DFT results

At the r2SCAN level, Au5Al [Cmmm] shows a mean Bader charge (Au) of -0.35 e and a mean Bader charge (Al) of 1.76 e.
At the r2SCAN level, YIr2Ge4 [Pnma] shows a mean Bader charge (Y) of 1.71 e, a mean Bader charge (Ir) of -1.21 e and a mean Bader charge (Ge) of 0.18 e.
At the r2SCAN level, Ti3Co4Ge4 [Immm] shows a mean Bader charge (Ti) of 1.42 e, a mean Bader charge (Co) of -0.35 e and a mean Bader charge (Ge) of -0.71 e.
According to r2SCAN, V2Al5Ge5 [Cmcm] has a mean Bader charge (V) of 0.65 e, a mean Bader charge (Al) of 1.38 e and a mean Bader charge (Ge) of -1.64 e.
At the r2SCAN level, LaPt2Ga [Pnma] shows a mean Bader charge (La) of 1.62 e, a mean Bader charge (Pt) of -1.05 e and a mean Bader charge (Ga) of 0.48 e.
At the r2SCAN level, Ba2Zn3In4Al [P-4m2] shows a mean Bader charge (Ba) of 1.22 e, a mean Bader charge (Zn) of -0.32 e, a mean Bader charge (In) of -0.47 e and a mean Bader charge (Al) of 0.40 e.
According to r2SCAN, Y2Re3Al [P63/mmc] has a mean Bader charge (Y) of 1.55 e, a mean Bader charge (Re) of -1.44 e and a mean Bader charge (Al) of 1.20 e.
According to r2SCAN, Mn4Co8Ge3Si [R-3m] has a mean Bader charge (Mn) of 0.60 e, a mean Bader charge (Co) of -0.29 e, a mean Bader charge (Ge) of -0.08 e and a mean Bader charge (Si) of 0.13 e.
At the r2SCAN level, Sr2Pt3CuSi4 [P-4m2] shows a mean Bader charge (Sr) of 1.39 e, a mean Bader charge (Pt) of -1.68 e, a mean Bader charge (Cu) of -0.13 e and a mean Bader charge (Si) of 0.60 e.
At the r²SCAN+rVV10 level, LiIn2AsSe2 [I-4m2] shows a mean Bader charge (Li) of 0.88 e, a mean Bader charge (In) of 1.01 e, a mean Bader charge (As) of -0.84 e and a mean Bader charge (Se) of -1.03 e.
At the r²SCAN+rVV10 level, Y8P3Te3Se [R-3m] shows a mean Bader charge (Y) of 1.59 e, a mean Bader charge (P) of -2.21 e, a mean Bader charge (Te) of -1.51 e and a mean Bader charge (Se) of -1.57 e.
At the r2SCAN level, Cr2Rh9Zn [P4/mmm] shows a mean Bader charge (Cr) of 1.04 e, a mean Bader charge (Rh) of -0.29 e and a mean Bader charge (Zn) of 0.52 e.
According to r2SCAN, SrPdSnGe2 [I4mm] has a mean Bader charge (Sr) of 1.42 e, a mean Bader charge (Pd) of -0.77 e, a mean Bader charge (Sn) of -0.15 e and a mean Bader charge (Ge) of -0.25 e.
According to r2SCAN, Ti6BiN [R-3m] has a mean Bader charge (Ti) of 0.62 e, a mean Bader charge (Bi) of -1.58 e and a mean Bader charge (N) of -2.13 e.
According to r2SCAN, HfTi2Pt9 [P4/mmm] has a mean Bader charge (Hf) of 2.00 e, a mean Bader charge (Ti) of 1.70 e and a mean Bader charge (Pt) of -0.60 e.
According to r2SCAN, LaNi3Al9 [R32] has a mean Bader charge (La) of 1.19 e, a mean Bader charge (Ni) of -3.39 e and a mean Bader charge (Al) of 1.07 e.
At the r²SCAN+rVV10 level, Pb2Te3 [C2/c] shows a mean Bader charge (Pb) of 0.75 e and a mean Bader charge (Te) of -0.50 e.
At the r²SCAN+rVV10 level, C14H17NO2 [P21] shows a mean Bader charge (C) of 0.18 e, a mean Bader charge (H) of 0.07 e, a mean Bader charge (O) of -1.22 e and a mean Bader charge (N) of -1.27 e.
At the r2SCAN level, La2SiO5 [C2/c] shows a mean Bader charge (La) of 2.20 e, a mean Bader charge (Si) of 3.30 e and a mean Bader charge (O) of -1.54 e.
According to r2SCAN, SrRuGe3 [P63/mmc] has a mean Bader charge (Sr) of 1.35 e, a mean Bader charge (Ru) of -0.38 e and a mean Bader charge (Ge) of -0.32 e.
According to r2SCAN, Ba7Au5 [C2/m] has a mean Bader charge (Ba) of 1.12 e and a mean Bader charge (Au) of -1.56 e.
According to r²SCAN+rVV10, K3Ce3HfSe8 [R-3m] has a mean Bader charge (K) of 0.81 e, a mean Bader charge (Ce) of 1.81 e, a mean Bader charge (Hf) of 2.14 e and a mean Bader charge (Se) of -1.25 e.
According to r2SCAN, Dion–Jacobson rubidium lanthanum tantalate has a mean Bader charge (Rb) of 0.90 e, a mean Bader charge (La) of 2.20 e, a mean Bader charge (Ta) of 2.97 e and a mean Bader charge (O) of -1.29 e.
At the r²SCAN+rVV10 level, BaSnAs2 [I4/mcm] shows a mean Bader charge (Ba) of 1.32 e, a mean Bader charge (Sn) of 0.72 e and a mean Bader charge (As) of -1.02 e.
According to r2SCAN, SrNi3Cu9 [C2/m] has a mean Bader charge (Sr) of 1.34 e, a mean Bader charge (Ni) of -0.24 e and a mean Bader charge (Cu) of -0.07 e.
According to r2SCAN, α-zinc diphosphide [P43212] has a mean Bader charge (Zn) of 0.65 e and a mean Bader charge (P) of -0.33 e.
According to r²SCAN+U, Cu2CoSiO5 [C2/m] has a mean Bader charge (Cu) of 1.20 e, a mean Bader charge (Co) of 1.42 e, a mean Bader charge (Si) of 3.30 e and a mean Bader charge (O) of -1.42 e.
According to r2SCAN, Zr5Ru4Ir [P4/mmm] has a mean Bader charge (Zr) of 1.58 e, a mean Bader charge (Ru) of -1.53 e and a mean Bader charge (Ir) of -1.79 e.
At the r2SCAN level, NbNi9Sn2 [P4/mmm] shows a mean Bader charge (Nb) of 1.29 e, a mean Bader charge (Ni) of -0.26 e and a mean Bader charge (Sn) of 0.54 e.
At the r2SCAN level, Sc2MgPd4In [P4/mmm] shows a mean Bader charge (Sc) of 1.64 e, a mean Bader charge (Mg) of 1.57 e, a mean Bader charge (Pd) of -1.29 e and a mean Bader charge (In) of 0.32 e.
At the r²SCAN+U level, Mg2HfVO6 [P1] shows a mean Bader charge (Mg) of 1.76 e, a mean Bader charge (Hf) of 2.67 e, a mean Bader charge (V) of 2.24 e and a mean Bader charge (O) of -1.40 e.
At the r2SCAN level, Sc5RuGa4 [P4/mmm] shows a mean Bader charge (Sc) of 1.42 e, a mean Bader charge (Ru) of -1.76 e and a mean Bader charge (Ga) of -1.33 e.